Formula; Symmetry; Functional; Result
ThP2; Pnma; r²SCAN; "ρ 7.39 g/cc; atomization energy per atom 5.48 eV/atom; density of states at the Fermi energy 0.11 per eV per atom"
Bi2InAlSe6; R3m; optB86b-vdW; "ρ 6.57 g/cc; energy relative to competing phases 44 meV atom⁻¹"
CsMgTaO4; Pna21; r²SCAN; "ρ 4.70 g/cc; energy relative to competing phases 60 meV atom⁻¹; atomization energy per atom 5.93 eV/atom"
Pb3SnS3I2; P3m1; r2SCAN+rVV10; ρ 6.61 g/cc